Calculated properties

[MACE-MPA-0 (machine-learned potential)] trigonal Sc₂MnIr₂Sn (P-3m1, No. 164): bulk modulus = 116 GPa
[PBEsol+SOC] trigonal NaIrS₂ (P3m1, No. 156): calculated smallest direct gap = 1.039 eV
[r2SCAN+D3(BJ)-ATM] triclinic In₂AlGa₃P₆ (P1, No. 1) (remark: doubtful: it includes the strain energy of another functional's geometry): energy of formation = -0.49 eV/atom
[PET-OMat-S (machine-learned potential)] tetragonal HfTiCu (I4mm, No. 107), uniaxial strain ε = -3% along [100]: volume = 16.9 Å³/atom
[HSE] cubic LuIr₄Au (F-43m, No. 216): energy of formation = -0.23 eV/atom
[HSEsol] tetragonal K₂TlPO₄ (I-42m, No. 121) (remark: without LO-TO splitting): top optical phonon = 1008 cm-1
[evGW@r2SCAN] trigonal ordered Ga₀.₈₇₅Al₀.₁₂₅Se (P3m1, No. 156): calculated band gap = 2.14 eV
[PET-OMAD-S (machine-learned potential)] VGeSb (I4mm): energy of formation = -0.03 eV/atom
[GGA-PBEsol] tetragonal TiTa₂Nb₃ (P4/mmm, No. 123), uniaxial strain ε = +3% along [110]: volume = 17.5 Å³/atom
[r²SCAN] triclinic TeSe₃O (P1, No. 1): mean electron mass = 1.10 m_e
[r2SCAN+rVV10] tetragonal ordered Fe₄CoSn₀.₅Ge₀.₅ (I4/mmm, No. 139): density of states within about 0.4 eV of the Fermi level = 0.614 states/eV per atom, spin polarisation near the Fermi level = -46.32 %, largest spin moment on one atom = 2.973 μB
[HSE] ScHfRuPt (F-43m), on the lattice of ScHfRuCo: density of states within about 0.2 eV of the Fermi level = 0.548 states/eV per atom, mean Fermi velocity = 5.456 10⁵ m/s
[PBEsol+DMFT] Pd3Ni3Ge2Si (P-62m): largest lasting moment of a d shell in the paramagnet = 0.000 μB, largest instantaneous moment of a d shell = 0.960 μB, mass enhancement of the quasiparticles = 1.137
[PBEsol+D3(BJ)] K2Ca2SbBi (P4mm): volume = 36.3 Å³/atom
[DFT-LDA] monoclinic VTi₃Si₂Ge₂ (Pm, No. 6), lattice parameters set to ZrTi₃Si₂Ge₂ values: density of states within about 0.2 eV of the Fermi level = 0.694 states/eV per atom
[GGA-PBEsol] tetragonal AgInSn₂ (P4/mmm, No. 123): volume = 23.6 Å³/atom
[r2SCAN+rVV10] trigonal HfSnS₂Te₂ (P3m1, No. 156): energy of formation = -0.84 eV/atom
[r²SCAN] orthorhombic ordered Ga₀.₂Al₀.₈N (Immm, No. 71), uniaxial strain ε = +1.5% along [010]: volume = 8.5 Å³/atom
[GGA-PBEsol] trigonal ordered Cd₀.₇₅Zn₀.₂₅S₀.₇₅Te₀.₂₅ (P3m1, No. 156): bulk modulus = 56 GPa
[r²SCAN] orthorhombic Rb₂LiBi (Cmcm, No. 63): energy of formation = -0.55 eV/atom
[GGA-PBEsol] cubic ordered Na₀.₅K₀.₅In₀.₅Ga₀.₅F₃ (F-43m, No. 216): calculated smallest direct gap = 4.054 eV
[PET-MAD-S 1.6 (machine-learned potential)] cubic Zn₃NF₃ (Pm-3m, No. 221): longitudinal speed of sound in a polycrystal = 6.099 km/s, transverse speed of sound in a polycrystal = 3.180 km/s, elastic Debye temperature = 477.2 K
[GGA-PBEsol] tetragonal AgIn₃As₂Te₂ (P-4m2, No. 115): volume = 30.5 Å³/atom
[r2SCAN+rVV10] Rb2CdBr4 (I4/mmm): mean electron mass = 0.43 m_e